Calculated properties

We ran WC on hexagonal InFeO3 (pressurized to 3 GPa) (remark: not the ground state) and found that its magnetization M is 0.9 μ_B/atom.

When BeCu2 (I4/mmm) is calculated with HSE06, the E_form is 0.0 eV atom⁻¹.

We ran r2SCAN on SrAgBi (I41md) (pressurized to 1 GPa) (remark: without LO-TO splitting) and found that its highest-frequency Γ mode without LO–TO splitting is 153 1/cm.

When Y4Rh4PbSi3 (I4mm) is calculated with PBEsol, the bulk elastic modulus is 106 GPa.

We ran HSE06 on Zr4Fe2Pd2Bi3Sb (C2) and found that its ρ_calc is 9.682 g/cm³, its average nearest-neighbor distance ⟨d_NN⟩ is 2.645 Å, its a-axis length is 13.91 Å, its b is 6.300 Å, its c lattice constant is 6.286 Å and its β (conventional cell) is 116.4 °.

When Zr2CSb (P63/mmc) is calculated with MACE-MPA-0 (machine-learned potential) (remark: without LO-TO splitting), the highest-frequency Γ mode without LO–TO splitting is 447 1/cm.

We ran PET-OMAD-S (machine-learned potential) on ordered Na0.5Li0.5BeSb (P-3m1) (under uniaxial strain of +3.6% in the [11-20] direction, other dimensions fixed) and found that its softest optical mode frequency at q = 0 (negative if unstable) is 47.38 1/cm.

When AlB3P4 (Cm) is calculated with PBEsol, the speed of sound (longitudinal, polycrystalline) is 9.787 km s⁻¹, the aggregate shear-wave velocity V_S is 6.006 km s⁻¹ and the elastic Debye temperature θ_D is 826.2 K.

When Cs2RbNbSe3Te (Cm) is calculated with HSE06, the E_form is -1.2 eV atom⁻¹.

When scandium monosilicide (Pnma) is calculated with PBEsol, the bulk elastic modulus is 109 GPa.

When B3AlP2Sb2 (P3m1) is calculated with LDA, the density of states within about 0.2 eV of the Fermi energy is 0.199 states/eV per atom.

When dimanganese boride (I4/mcm) is calculated with HSE06, the softest optical mode frequency at q = 0 (negative if unstable) is -81.81 1/cm.